Simulation summary

Mg5STe4 (space group I-4m2) by PBEsol → V/N 31 Å³ per atom
KNaCdSnS4 (space group I-4) by r²SCAN → V/N 27 Å³ per atom
cubic Ti-Ni-Cu-Al compound TiNiCuAl (space group F-43m, cubic), 12 GPa by rMS-RPBEl → V/N 12 Å³ per atom
orthorhombic ordered PbSe0.25S0.5Te0.25 (space group Pmmm, orthorhombic) by PBEsol → V/N 28 Å³ per atom